First-principles data

PW91 run on GeMoN₂F₄ (space group Amm2, No. 38) finished: calculated smallest valence-to-conduction band gap at the same k-point = 2.611 eV
HSE06 run on Co₃Rb₂S₄ (space group Fmmm, No. 69) finished: maximum atom-resolved spin moment = 1.031 Bohr magnetons